LAK on r2SCAN geometries gives an In atom (bonded to 5 O; to 6 O without the defect; 2.71 Å from the defect) at an O vacancy with one H 2.8 Å away (charge -1; as H on metal; the missing O was bonded to 3 In; the metals nearest to the vacant site are In at 1.4 Å, Zn at 2.0 Å, Zn at 2.4 Å, In at 2.5 Å and Zn at 3.2 Å) in amorphous ternary oxide containing indium and zinc in a mole ratio of 2 to 1 (remark: such values missed their lab check, which had only other elements; a learned potential made the glass; the structure isn't a minimum in HSE06; it may ionize in a larger cell; metals trap two of the electrons, and in HSE06 such forms are almost never as stable as charge +1; the sign means little, as η is near 1) a ¹¹⁵In quadrupolar coupling constant C_Q of -228 MHz.

LAK on r2SCAN geometries gives an In atom (neighbours O at 2.04, 2.15, 2.25, 2.25 and 2.44 Å; H at 1.77 Å; nearest metal Ga at 3.29 Å; 1.77 Å from the defect) at interstitial H (charge -1; as H on metal; nearest metals In at 1.8 Å, Ga at 2.5 Å, Ga at 2.8 Å, Ga at 2.9 Å and Ga at 3.0 Å) in amorphous ternary oxide containing indium and gallium in a mole ratio of 2 to 1 (remark: such values missed their lab check, which had only other elements; a learned potential made the glass; usually not the lowest form at this charge; includes a lasting rearrangement of the glass) a ¹¹⁵In quadrupolar coupling constant C_Q of -444 MHz and a quadrupolar asymmetry parameter ηQ of 0.60.